Compound  Symmetry  System  Functional  Remark  Result
amorphous HfO2 surface with an OH density of 6.7 nm⁻²  -  reaction [C2H3O2]* + HfCl4 → Cl* + [C2H3O2]HfCl3* at a full inhibitor layer of acetic acid (bound by AcOH + OH* → C2H3O2* + H2O; 6.7 per nm²), less one molecule per cell,, 1.19 nm² cell, gas at 10 Pa  transition-state theory on ωB97M-V//r2SCAN+rVV10  not checked against measurements; an unconfirmed saddle; in the adsorbed product the ligand only bridges to the surface; one patch of a glass that a learned potential made; the product can fall back, so it assumes a further step that takes 1 s; with estimated vibrations  log10 of the net rate per site in s⁻¹, ignoring competing reactions (150 °C) -3.9; log10 of the net rate per site in s⁻¹, ignoring competing reactions (250 °C) -0.9; log10 of the net rate per site in s⁻¹, ignoring competing reactions (350 °C) -0.4
H2O(a) → OH(a) + H(a) on Si-terminated CoSi2(111) predosed to a coverage of 10.8 O atoms/nm²  -  1.12 nm² cell  harmonic transition-state theory on RPBE//rev-vdW-DF2  the layer has a lower arrangement that the search missed; the barrier may be too high, as the path starts above the reactants' lowest state; the surface itself rearranges; counts from the reactant's rearranged layer; the top may be too high, as its layer is in a higher form than the reactant's; may include a further rebuilding of the surface; may be too fast, as any rise to the separated fragments isn't counted  log10 of the reaction probability per collision from the gas (300 °C, if the layer doesn't block it) -14.4
NV2  P-31m, no. 162  interstitial Cu atom (Cu_i)  RPBE on r2SCAN geometries  not checked against measurements  solution energy (against bulk Cu) 4.71 eV
WF6 adsorbed on bare C54-TiSi2(001)  -  coverage 0.64 per nm², intact  rev-vdW-DF2  the thin slab distorts; the surface is metastable, as it has a lower form; at best metastable, as a reacted form is lower in r2SCAN+rVV10  shortest bond from adsorbate F to surface Ti 1.96 Å
Ir5La  P6/mmm, no. 191  r2SCAN structure  LAK  -  product ρλ of resistivity and mean free path (constant mean free path, along a) 9.58 ×10⁻¹⁶ Ω m²; product ρλ of resistivity and mean free path (constant mean free path, along c) 5.69 ×10⁻¹⁶ Ω m²; product ρλ of resistivity and mean free path (constant mean free path, from the conductivity's mean over directions) 7.80 ×10⁻¹⁶ Ω m²
cubic O3SrTi  -  substitutional Ni impurity at the Ti site (Ni_Ti)  r2SCAN with HSE06 band edges  this method missed its lab check on levels  zero phonon line (electron capture at charge 0) 1.84 eV; relaxation energy (electron capture at charge 0) 0.93 eV; mean phonon energy (electron capture at charge 0) 79 meV; lower bound on the Huang Rhys factor (electron capture at charge 0) 11.8; classical barrier to nonradiative capture (electron capture at charge 0) 0.22 eV; emission width at 300 K (electron capture at charge 0) 0.67 eV
N at the Σ13(431)[-111] symmetric tilt GB in bcc Mo  -  interstitial, 3.95 solute atoms per nm²  PBEsol + Landauer transport  the same calculation in r2SCAN missed its lab check on pure metals' clean boundaries; may not be converged  specific resistance added to the clean boundary's 0.131 fΩ m²; specific resistance 0.902 fΩ m²; mean electron reflection probability 52.5 %; Landauer conductance per area 0.5818 ×10¹⁵ S/m²
CoSi  P2_13, no. 198  bound F–vacancy pair, with the vacancy on the Si site,  r2SCAN+rVV10 on rescaled r2SCAN geometries  not checked against measurements  log10 of the vacancies per host atom needed to trap half of the F (100 °C) -48.2; log10 of the vacancies per host atom needed to trap half of the F (400 °C) -27.0; log10 of the vacancies per host atom needed to trap half of the F (800 °C) -17.2
aqueous [TiO(C2H4NO2)(OH)3(H2O)]²⁻  -  distorted octahedral, singlet, ligand bound by 1 amine N; ligand, in any protonation state: glycinate  ωB97M-V/SMD//B3LYP-D4 with no outer waters  -  intrinsic atomic orbital charge on Ti 1.35 e; intrinsic atomic orbital charge on the glycinate ligand -0.74 e; mean intrinsic atomic orbital charge per hydroxide ligand -0.58 e; intrinsic atomic orbital charge on the oxo ligand -0.84 e; intrinsic atomic orbital charge on the water ligand -0.02 e; intrinsic atomic orbital charge on the most positive H 0.404 e
gaseous dimethyl sulfide (Me2S)  -  C atom (bonded to 3 H and S; one of 2 alike), isolated molecule  r2SCAN on r2SCAN+rVV10 geometries  -  Bader charge of C (ground state) -0.05 e; Bader charge of C (with the core hole, counting its charge) -1.13 e
O-doped wurtzite AlN with O on 6.25% of anion sites and charge-compensating vacancies on 2.08% of cation sites  -  (0001) film at +3% biaxial strain, Al47N45O3 cell  r2SCAN+rVV10  this method missed its lab check  electromechanical coupling kt² 15.5 %
AlAs  F-43m, no. 216  in shear on (111) along [1-10], other stresses relaxed  r²SCAN  -  stiffness of the softest long-wavelength acoustic wave (at 31.5% shear strain) 4.0 GPa
gaseous Fe(chd)(CO)2⁻  -  doublet, anion of: dicarbonyl(1,3-cyclohexadiene)iron  ωB97X-D3(BJ)  -  lowest Hirshfeld spin population on one carbonyl ligand -0.06; highest Hirshfeld spin population on one carbonyl ligand -0.05
dication [Mn(C3H4N2)(H2O)5]²⁺ in water  -  octahedral, sextet, ligand bound by 1 ring N, protonated at ring N; ligand, in any protonation state: imidazole  ωB97M-V/SMD//B3LYP-D4 with no outer waters  -  Wiberg bond order from Mn to the ligand's ring N 0.22; Wiberg bond order from Mn to water 0.14
HfCoP  Pnma  r2SCAN structure, axes b < a < c  LAK + Boltzmann transport with a constant relaxation time  the same calculation in r2SCAN missed its lab check on Hall coefficients for a constant mean free path; its Fermi surface is small, so slight doping could change this greatly  ordinary weak-field Hall coefficient at 295 K (negative if electron-like) (field along a) -256 ×10⁻¹⁰ m³/C; ordinary weak-field Hall coefficient at 295 K (negative if electron-like) (field along b) 15.5 ×10⁻¹⁰ m³/C; ordinary weak-field Hall coefficient at 295 K (negative if electron-like) (field along c) 117 ×10⁻¹⁰ m³/C; ordinary weak-field Hall coefficient at 295 K (negative if electron-like) (averaged over directions) -41.1 ×10⁻¹⁰ m³/C
decomposition of surface-bound Ru(CH2CHCHCH2) to surface-bound Ru(CH2CHCHCH) and hydrogen adatom on Ru(10-11)  -  -  rev-vdW-DF2  this method puts whole depositions too far uphill  reaction energy (each species adsorbed separately) -0.37 eV
hexagonal La2O3  P-3m1, no. 164  substitutional Zr impurity at the La site (Zr_La), in its lowest form at each charge  r²SCAN  not checked against measurements  relaxation volume (charge -1, Fermi level at the valence band top) -2.9 Å³; relaxation volume (charge -1, Fermi level at the conduction band bottom) -3.2 Å³; slope of the formation energy with tensile biaxial strain in the (001) plane (charge -1, Fermi level at the valence band top) -26 meV/%; slope of the formation energy with tensile strain under uniaxial stress along [100] (charge -1, Fermi level at the valence band top, minimum over orientations) -60 meV/%; slope of the formation energy with tensile strain under uniaxial stress along [100] (charge -1, Fermi level at the valence band top, maximum over orientations) 23 meV/%
PH3 on a clean germanium (100) surface, p(2×2) reconstruction with asymmetric (buckled) dimers  -  coverage 0.78 per nm², intact  HSE06-D3//r2SCAN+rVV10  the same calculation in r2SCAN+rVV10 missed its lab check  adsorption energy (negative if bound) -1.13 eV
H3O⁺-mediated hydrolysis of the Si–N bond of the SiO_xN_y model cluster Si(OSiH3)(NH2)2-NHSiH3 in water  -  3 further explicit waters, etchant at 1 mol/L, associative path  LC-ωPBE-D3(BJ)/SMD//B3LYP-D4  this method missed its lab check; probably overstates the barrier, as another protonated group would leave first; ωB97M-V's Si-N barriers are far below those from measured etch rates  Gibbs energy barrier at 25 °C (largest rise from the reactants or any minimum reached first) 42.8 kJ/mol; log10 of the Eyring rate per bond in s⁻¹ (25 °C, 1 mol/L of etchant) 5.3
gaseous OsMe3  -  name: trimethylosmium  ωB97M-V//ωB97X-D3(BJ)  -  Os 5d share of the orbital emptied by vertical ionization 90 %; H 1s share of the orbital emptied by vertical ionization 8 %; root-mean-square radius of the orbital emptied by vertical ionization 1.4 Å
an isolated pair of neutral K and Sr atoms  -  lowest electronic state found  scalar-relativistic r2SCAN  -  highest occupied orbital energy (0.6 Å apart) -2.68 eV; highest occupied orbital energy (0.7 Å apart) -2.68 eV; highest occupied orbital energy (0.8 Å apart) -2.56 eV; highest occupied orbital energy (0.9 Å apart) -2.94 eV; highest occupied orbital energy (1 Å apart) -3.79 eV; highest occupied orbital energy (1.1 Å apart) -3.18 eV
O on As's site with added H near the interface of Al2O3 on As-terminated In0.5Ga0.5As(001)  -  4.4 Å into the In0.5Ga0.5As from interface 1, the upper As-terminated (001) face of In0.5Ga0.5As against Al2O3  HISS  one site in one model; a metastable level in HSE06; its depth differs with its charge; the same calculation in HSE06 missed its lab check  transition level above valence band of In0.5Ga0.5As (+2/+1) 0.38 eV
monoclinic P21/c ZrO2 co-doped with Y (12.5%) and Nb (12.5%) on the cation sublattice  -  stress-free, one quasi-random Zr24Y4Nb4O64 cell  r2SCAN+rVV10  -  effective coordination number of Y 6.7; mean bond length of Y 2.249 Å; effective coordination number of Zr 6.7; mean bond length of Zr 2.143 Å; effective coordination number of Nb 6.4; mean bond length of Nb 2.042 Å
non-crystalline Si3N4  -  reaction Si-N + NH3 → Si-NH2 + H-N of one molecule with one Si-N bond, at one 1.84 Å bond picked as typical, with the attacked Si bonded to 4 N, and the leaving N to 3 Si at angles of 102° and 118° to the bond  PBE0-D3(BJ) on r2SCAN+rVV10 geometries  barely checked against measurements; a learned potential made the glass; other bonds change too; probably about 0.2 eV too low, to judge by coupled cluster on molecules; the highest of 2 saddles; a higher saddle may lie on the way  transition-state energy (relative to the free gas and the empty glass) 2.04 eV